Computed values

rhombohedral TlZnScSe$_{3}$ (R3m) by r2SCAN -> formation enthalpy -1.23 eV/atom
YTaO4 (I41/amd) by r2SCAN -> theoretical density 6.32 g/cc, energy relative to competing phases 143 meV per atom, cohesive energy E$_{c}$ 7.33 eV/atom; vs observed: YTaO4 (phase not stated): density = 7.5 g/cm³ (Nb-activated phosphor)
orthorhombic Cs$_{4}$BaCaH$_{8}$ (Cmmm) by r2SCAN -> calculated E$_{g}$^dir 3.04 eV
rhombohedral Zr$_{2}$Be$_{2}$C$_{3}$ (R$\bar{3}$m), face: (0 0 1) by r2SCAN -> (001) surface energy (lowest-energy termination) 2.00 J m-2, work function of the most stable (001) termination 3.95 eV